Calculations on a nanosheet of HfZrSe2Te2 (space group C2/m, #12) (N = 2 layers) with rVV10 yield a density of electronic states g(E) within roughly 0.2 eV on either side of the Fermi level of 0.190 states/eV per atom.